Computed values

Q: What does DFT (PBEsol) give for hafnium(IV) carbide [I4/mmm] (ε$_{biaxial}$ = +0.5%, strain plane (001))?
A: The electronic density of states near the Fermi level (within about 0.4 eV) is 0.150 states/eV per atom.

Task: estimate the DFT (PBEsol) result for the hafnium tantalum boride HfTaB$_4$ [Immm].
Answer: electronic density of states near the Fermi level (within about 0.4 eV) 0.226 states/eV per atom, G$_{Hill}$ 238.4 GPa, Hill Young's modulus E$_H$ 562.4 GPa, maximum zone-centre vibrational frequency of the computational cell 825.4 cm⁻¹, direction-averaged Drude plasma frequency 7.139 eV and orientation-averaged ρλ product 9.233 10⁻¹⁶ Ω m²

Q: What does DFT (PBE) give for P substituting for Si (site 8 of 8) in Si8C7Ge [Pm] (6.25% P)?
A: The electronic density of states near the Fermi level (within about 0.4 eV) is 0.135 states/eV per atom.

Q: What does r2SCAN meta-GGA give for Ta-site Sn ($\mathrm{Sn_{Ta}}$) in ditantalum silicide [I4/mcm] (1/16 substitution)?
A: The electronic density of states near the Fermi level (within about 0.4 eV) is 0.518 states/eV per atom.

Q: What does AM05 give for the tantalum niobium carbide TaNbC [P3m1]?
A: The electronic density of states near the Fermi level (within about 0.4 eV) is 0.370 states/eV per atom.

Q: What does DFT-LDA give for P on the S site (next to 1 Mo and 2 W) in WMo2ReS8 [Pmm2] (x_P = 12.5%)?
A: The electronic density of states near the Fermi level (within about 0.4 eV) is 0.331 states/eV per atom.

Q: What does DFT (PBE) give for O-site H ($\mathrm{H_{O}}$) (next to 6 Mg) in lithium magnesium manganese oxide LiMg$_6$MnO$_8$ [P4/mmm] (1/16 substitution)?
A: The electronic density of states near the Fermi level (within about 0.4 eV) is 0.078 states/eV per atom, the spin polarization near the Fermi level is 71.25 %, the net spin magnetization integrated over the cell is 8.98 μB and the largest local spin magnetic moment μ$_{spin}$ is 4.025 μB.

Task: estimate the DFT (PBEsol) result for the hafnium titanium nitride Hf$_2$TiN$_3$ [C2/m].
Answer: electronic density of states near the Fermi level (within about 0.4 eV) 0.379 states/eV per atom

Task: estimate the DFT (PBEsol) result for the molybdenum chromium nitride Mo$_3$CrN$_4$ [P$\bar{3}$m1].
Answer: electronic density of states near the Fermi level (within about 0.4 eV) 0.504 states/eV per atom

Q: What does WC give for the barium strontium copper oxide BaSr$_3$Cu$_2$O$_6$ [C2]?
A: The electronic density of states near the Fermi level (within about 0.4 eV) is 0.134 states/eV per atom.

Q: What does DFT (PBE) give for Ni4HfZrSi4 [Cmmm]?
A: The electronic density of states near the Fermi level (within about 0.4 eV) is 0.548 states/eV per atom.

Task: estimate the vdW-DF result for Nb substituting for Hf (site 3 of 3) in Hf5Al2C3 [R-3m] (6.67% Nb).
Answer: electronic density of states near the Fermi level (within about 0.4 eV) 0.289 states/eV per atom